A germanium-for-tin substitution in Sr$_4$SnO$_6$ (#167) (1 of 4 replaced) was studied in r2SCAN+rVV10, where its calculated largest energy gap near the Fermi level equals 3.617 eV and its calculated E$_{LUMO}$ − E$_{HOMO}$ equals 3.617 eV.